First-principles data

Formula  Space group  System  Theory  Remark  Result
antifluorite sodium selenide  -  -  DFT-LDA  -  mean electron mass 0.22 electron masses
hexagonal tin carbide  P63mc  neutral H_i, 32-site supercell  mBJ  -  calculated widest gap near the Fermi level 1.315 eV; calculated gap between filled and empty levels 0.000 eV
rhombohedral Sb2SSeTe  R3m  neutral Te_S, 35-atom cell, μi = μi(pure element)  SevenNet-0+D3(BJ) (machine-learned potential)  -  defect formation energy 0.39 eV
alpha-cadmium sulphate(100) slab  Pmn21  13.0 Å thick layer  r2SCAN+rVV10  -  calculated smallest direct gap 4.092 eV
tetragonal zirconium dioxide(100) slab  P42/nmc  10.8 Å thick layer  DFT (PBEsol)  -  mean distance to the nearest neighbour 2.030 Å; distance between the film's outermost nuclei 9.408 Å; shortest distance between two atoms 1.998 Å
cubic diamond (carbon)  -  (110)-oriented surface, H-terminated 6.3 Å slab  DFT (PBE)  -  ionization potential 3.31 eV
rhombohedral ordered In0.5Ga0.5Se  R3m  nanosheet, layer number N = 1  HSE06@PBE  -  calculated smallest direct gap 2.426 eV
monoclinic Ta2W2Mo  Cm  -  DFT (r2SCAN)  -  lattice constant a 13.20 Å; lattice constant b 4.527 Å; lattice constant c 2.807 Å; density 16.51 g/cm³; mean distance to the nearest neighbour 2.755 Å; β of the conventional cell 98.23 °
MoSi2-type Au2Al(110) slab  -  11.7 Å thick layer  DFT (PBE)  -  density of states within about 0.2 eV of the Fermi level 0.235 states/eV per atom
tetragonal STO  I4/mcm  Ni_Ti, sublattice concentration 1/8  DFT (PBEsol)  -  lattice constant a 5.471 Å; lattice constant c 7.772 Å; mean distance from the doped site to its 6 nearest neighbours 1.897 Å; change in volume per atom -1.467 %
NiCu4  C2/m  -  MACE-MPA-0 (machine-learned potential)  -  shear modulus (Hill average) 53.58 GPa; Young's modulus (Hill average) 142.6 GPa
HfTaSSe3  Cm  Sb substituting for S, 16.7% Sb  PBE+D3(BJ)  -  lattice constant a 13.59 Å; lattice constant b 3.545 Å; lattice constant c 6.148 Å; mean distance from the doped site to its 3 nearest neighbours 2.827 Å; change in volume per atom 1.052 %
HfSnS4  Imma  (110) surface, 5.1 Å film  DFT (PBEsol)  -  electron affinity 4.91 eV
θ-TaN  P-6m2  neutral N interstitial, 36-atom cell  DFT (PBE)  -  largest shift of a host atom 0.634 Å
monoclinic RuPdSi2(001) slab  P21  4.7 Å thick layer  DFT (PBE)  doubtful: it includes the strain energy of another functional's geometry  surface energy 1.14 J/m²
CrCoCu  Imm2  -  DFT (PBEsol)  -  volume 10.8 Å³ per atom
zinc-blende HfC  F-43m  -  DFT-LDA  -  calculated band gap 0.24 eV
WN  P63mc  (10-10) surface, 7.6 Å film  DFT (PBE)  -  surface energy 1.30 J/m²
C54 TiGe2  Fddd  (100) surface, 3.7 Å film  DFT (PBEsol)  -  mean distance to the nearest neighbour 2.516 Å; distance between the film's outermost nuclei 2.389 Å; shortest distance between two atoms 2.443 Å
cubic Laves phase HfV2  -  -  WC  -  density of states within about 0.4 eV of the Fermi level 2.069 states/eV per atom
monoclinic In3Al2GaP3As3(010) slab  Cm  6.1 Å thick layer  DFT (r2SCAN)  doubtful: it includes the strain energy of another functional's geometry  surface energy 0.83 J/m²
cubic ordered AlAs0.75P0.25  P-43m  -  DFT (PBE)  -  highest zone-centre vibration of the computed cell 390.8 cm⁻¹; energy of mixing from AlP and AlAs in the F-43m structure 6.084 meV/atom
NaAlSTe  Pmm2  Bi substituting for Te, 1 in 8  DFT (PBE)  -  net spin moment of the cell 0.926 μB; largest spin moment on one atom 0.644 μB
hexagonal Au2CuSn3  P63/mcm  Ag_Cu, 25% Ag substitution  PBE+D3(BJ)  -  density of states within about 0.4 eV of the Fermi level 0.357 states/eV per atom